DFT results

## a-HfO2 (F coverage: 6.7 nm⁻²), (cyclopentadienyl)tris(dimethylamido)hafnium adsorbed, cell footprint 1.19 nm², gas pressure set to 10 Pa
transition-state theory on r2SCAN+rVV10 results
remark: not checked against measurements; one patch of a glass that a learned potential made; the slab has a lower form
log₁₀ of the equilibrium fractional surface coverage of the undissociated molecule at 250 °C, reactions excluded: 0.0